Simulation summary

We ran PBE+U on Ni9Mg2O13 (C2/m) and found that its magnetic moment is 0.6 μB/atom.

When Ge2V2Te5 (P-3m1) is calculated with HSE06, the magnetic moment is 0.5 μB/atom.

When MnVN2 (R-3m) (-3% uniaxial strain along [11-20]) is calculated with PBE, the magnetic moment is 0.8 μB/atom.

When Fe4TeSeO12 (Cmmm) is calculated with r2SCAN, the magnetic moment is 0.6 μB/atom.